Compound  Space group  System  Method  Remark  Result
brannerite-type MgV$_2$O$_6$  -  Cl-on-O substitution ($\mathrm{Cl_{O}}$), site 4i at 0.35 0 0.89  HSE06  -  charge-state transition level (1+/0) referenced to the VBM 2.33 eV; donor ionization energy (1+/0) 1.83 eV
Sr$_3$(BO$_3$)P  #194  Li-on-Sr substitution (LiSr), site 4f at 1/3 2/3 0.6  r2SCAN with HSE06 band edges  further charges may be stable  no. of unpaired electrons for defect charge 0 1; no. of unpaired electrons for defect charge -1 0.00
HfAu$_4$In  #12  (2 0 $\bar{1}$) face, a half layer of Au$_2$In termination above HfAu$_2$  r2SCAN  -  surface energy 1.4 J/m²
NdRh3C  Pm-3m  (100) surface, ending in NdRh over Rh2C  r2SCAN  -  WF 3.3 eV
V$_7$Sn  #139  (1 0 1) face, a half layer of Sn termination above V  r2SCAN  -  surface energy 2.3 J/m²
Ge$_5$Te$_4$Se  #139  (1110) face, GeTe (out of Ge$_5$Te$_4$Se) termination above Ge$_2$TeSe (out of Ge$_5$Te$_4$Se), Ge$_4$Te$_3$Se (out of Ge$_5$Te$_4$Se) and Ge$_5$Te$_4$Se and, on the other side, GeTe (out of Ge$_5$Te$_4$Se) termination above Ge$_3$Te$_3$ (out of Ge$_5$Te$_4$Se), Ge$_4$Te$_3$Se (out of Ge$_5$Te$_4$Se) and Ge$_5$Te$_4$Se  r2SCAN+rVV10  -  surface energy averaged over both terminations 0.51 J/m²; average isotropic surface stress (positive = tensile) 0.3 N/m
calcium titanate-type MgAl$_2$O$_4$  -  Cl-on-O substitution (ClO), site 4c at 0 0.45 0.25, in the growth that favours it most  r2SCAN with HSE06 band edges  further charges may be stable  defect formation energy E^f for a mid-gap Fermi level 2.69 eV
Tm$_4$O$_4$(BO$_3$)Cl  #14  N-on-O substitution (NO), site 4e at 0.27 0.11 0.96  r2SCAN with HSE06 band edges  -  spectral width of the emission at T = 300 K (e⁻ capture, initial q = 0) 0.73 eV
HgZn$_2$S$_3$  #43  Al-on-Zn substitution (AlZn), site 8a at 0 0 1.0  DD-RSH-CAM  -  charge-state transition level (1+/0) referenced to the VBM 2.59 eV; donor ionization energy (1+/0) 0.02 eV
K$_2$Mo$_2$O$_7$  #2  (0 0 1) face, O termination above K, from the bulk band edges  HSE06  -  E$_{vac}$ − E$_{CBM}$ 2.6 eV
HgCd$_3$Cl$_8$  #166  Cl monovacancy (VCl), site 18h at 0.16 0.84 0.58, in equilibrium with the phases into which the crystal would decompose  r2SCAN+rVV10 with HSE06 band edges  -  defect formation energy at the valence band maximum (q = +1) -0.81 eV; defect formation energy at the valence band maximum (q = 0) 1.89 eV; defect formation energy at the valence band maximum (q = -1) 3.75 eV
ZrSi$_{0.25}$Ge$_{0.75}$O$_4$  #88  randomly mixed alloy  HSE06  -  band gap from the valence band maximum to the conduction band edge near k = (0.39, 0.39, 0.89) 6.03 eV; band gap from the valence band maximum to the conduction band edge near k = (0, 0, 0.64) 6.14 eV
V3O5F  Pmn21  -  r2SCAN+U  -  formation energy from the elements -2.6 eV atom⁻¹
zinc-blende SiGe  -  vacancy–O defect pair ($\mathrm{V_{Si}}$–$\mathrm{O_{i}}$), an ordered alloy  HSE06  v_Si–O_i(0) can rearrange into a lower defect  net spin magnetic moment m$_s$ at defect charge 0 0 μB
CsErCdTe3  Cmcm  Mg on Er's site  r2SCAN+rVV10 with HSE06 band edges  further charges may be stable  spectral width of the emission at T = 300 K (e⁻ capture, initial q = 0) 0.48 eV
Rh$_2$MoO$_6$  #136  (1 1 0) face, 3 O termination above Rh$_4$Mo$_2$O$_6$  r2SCAN  -  scalar surface stress ½ Tr f (positive if tensile) 0.3 N/m